Calculated properties

We ran PBE on orthorhombic NbTi3Si2Ge2 (Pmmm, no. 47) and found that its density of states within about 0.2 eV of the Fermi energy is 0.624 states/eV per atom.

We ran PBE on ZrTiPt2Si4 (Pm) and found that its density of states within about 0.2 eV of the Fermi energy is 0.357 states/eV per atom.

We ran PBEsol on cubic tungsten triselenide (WSe3) (Pm-3m, no. 221) and found that its density of states within about 0.2 eV of the Fermi energy is 0.685 states/eV per atom, its shear modulus (VRH average) is 31.60 GPa, its modulus of elasticity (Hill average) is 84.23 GPa, its C11 is 188.7 GPa, its C12 is 31.56 GPa and its C44 is 15.32 GPa.

When trigonal TiBiI (P3m1, no. 156) (at 1 GPa) is calculated with r²SCAN+rVV10, the density of states within about 0.2 eV of the Fermi energy is 1.349 states/eV per atom and the average electron speed at the Fermi level is 1.428 10⁵ m/s.

We ran PBE on orthorhombic FePtNi2 (Pmmm, no. 47) and found that its density of states within about 0.2 eV of the Fermi energy is 1.069 states/eV per atom, its average electron speed at the Fermi level is 2.598 10⁵ m/s, its near-EF spin polarization is -60.56 % and its max. atomic spin moment ms is 2.906 μ_B.

We ran r²SCAN+rVV10 on monoclinic ordered Hf0.5Zr0.5SeTe (Pm, no. 6) (-1.6% uniaxial strain along [001]) and found that its density of states within about 0.2 eV of the Fermi energy is 0.168 states/eV per atom.

When AgCuSn (I4/mmm) is calculated with PBEsol, the density of states within about 0.2 eV of the Fermi energy is 0.332 states/eV per atom.

When tetragonal RuNiGaAl (P4mm, no. 99) (-3% biaxial strain in the (001) plane) is calculated with LDA, the density of states within about 0.2 eV of the Fermi energy is 0.365 states/eV per atom, the average electron speed at the Fermi level is 5.304 10⁵ m/s, the strain energy is 24.16 meV atom⁻¹ and the half-trace of the in-plane stress tensor (compression negative) is -10.18 GPa.

We ran PBE on trigonal YbCrMnBi2 (P3m1, no. 156) (+2% biaxial strain in the (0001) plane) (remark: 4f moments left out) and found that its density of states within about 0.2 eV of the Fermi energy is 0.508 states/eV per atom, its near-EF spin polarization is -50.84 %, its max. atomic spin moment ms is 3.930 μ_B, its strain energy is 3.385 meV atom⁻¹ and its half-trace of the in-plane stress tensor (compression negative) is 1.044 GPa.

We ran revPBE on Nb2VRe (P2/m) and found that its density of states within about 0.2 eV of the Fermi energy is 0.758 states/eV per atom and its average electron speed at the Fermi level is 5.036 10⁵ m/s.

When tetragonal Ba2PbSnO6 (P4/mmm, no. 123) (+1% biaxial strain in the (001) plane, other dimensions held) is calculated with r2SCAN (remark: doubtful), the density of states within about 0.2 eV of the Fermi energy is 0.036 states/eV per atom.

We ran r2SCAN on Mn2CoNi (P2/m) (+1.2% biaxial strain in the (001) plane) and found that its density of states within about 0.2 eV of the Fermi energy is 1.589 states/eV per atom and its average electron speed at the Fermi level is 2.602 10⁵ m/s.

We ran PBE on tetragonal RuFeAl2 (P4/mmm, no. 123) (at 6 GPa) and found that its density of states within about 0.2 eV of the Fermi energy is 0.901 states/eV per atom, its average electron speed at the Fermi level is 3.606 10⁵ m/s, its near-EF spin polarization is -45.52 % and its max. atomic spin moment ms is 0.786 μ_B.

When HgSb3 (I4/mmm) is calculated with vdW-DF-cx (remark: doubtful), the density of states within about 0.2 eV of the Fermi energy is 0.529 states/eV per atom.

We ran r2SCAN on LaPd2Ge2 (I4/mmm) (-3% uniaxial strain along [001]) and found that its density of states within about 0.2 eV of the Fermi energy is 0.470 states/eV per atom, its strain energy is 5.582 meV atom⁻¹ and its uniaxial stress (+ tensile, − compressive) is -2.896 GPa.

When orthorhombic AlBNAs (Pmm2, no. 25) is calculated with r²SCAN+rVV10, the density of states within about 0.2 eV of the Fermi energy is 0.191 states/eV per atom.